compound & symmetry & case & theory & remark & result \\
\hline
zirconium sulfide Zr$_3$S & P1, triclinic & neutral S self-interstitial, 32-atom cell & DFT-LDA & - & electronic density of states near the Fermi level (within about 0.4 eV) 0.796 states/eV per atom \\
Nb3In & Pm-3n & Re substituting for In, 1 in 8 & mBEEF & doubtful: it includes the strain energy of another functional's geometry & substitution energy -0.86 eV \\
BaIrRhP2 & I-4m2 & - & OFR2 & - & electronic density of states near the Fermi level (within about 0.2 eV) 0.542 states/eV per atom \\
titanium nickel germanide TiNi$_3$Ge$_2$ & P6$_3$/mmc, hexagonal & Ta-on-Ti substitution, 1 in 6 & r2SCAN meta-GGA & - & electronic density of states near the Fermi level (within about 0.4 eV) 0.660 states/eV per atom \\
Nb$_3$CN$_2$ & Immm, orthorhombic & (001) slab, 9.4 Å film & r2SCAN meta-GGA & - & ⟨d$_{NN}$⟩ 2.124 Å; slab thickness between the outermost nuclei 7.753 Å; min. internuclear distance 2.049 Å \\
hexagonal ditantalum nitride & P$\bar{3}$1m, trigonal & - & optB88-vdW & - & electronic density of states near the Fermi level (within about 0.4 eV) 0.381 states/eV per atom \\
Ta3Mo4 & - & (001) film, about 11 Å thick ({100} on the underlying cubic axes), with W for the outermost Mo & HSE06 hybrid DFT & - & calculated VBM–CBM gap 0.00 eV \\
yttrium iron carbide Y$_2$FeC$_2$ & C2/m, monoclinic & (010) slab, 10.0 Å film & PET-OMat-S (machine-learned potential) & - & γ$_{surf}$ 1.02 J/m² \\
W$_2$CoRuCu$_3$Ni & C2/m, monoclinic & - & AM05 & - & electronic density of states near the Fermi level (within about 0.4 eV) 1.063 states/eV per atom; near-E$_F$ spin polarization 7.09 %; largest atomic spin magnetic moment 0.649 μ_B \\
lead tin selenide Pb$_3$SnSe$_4$ & - & slab cut parallel to the (110) plane, about 12 Å thick ({100} on the underlying cubic axes) & HSE06 hybrid DFT & - & electron affinity 3.21 eV \\
layered perovskite distrontium ruthenate & I4/mmm, tetragonal & Y-on-Sr substitution, 1 in 10 & r2SCAN meta-GGA & - & electronic density of states near the Fermi level (within about 0.4 eV) 0.461 states/eV per atom \\
Ge$_2$SnTe$_4$ & P$\bar{1}$, triclinic & Sb-on-Ge substitution, 1 in 10 & HSE06 hybrid DFT & - & electronic density of states near the Fermi level (within about 0.4 eV) 0.321 states/eV per atom \\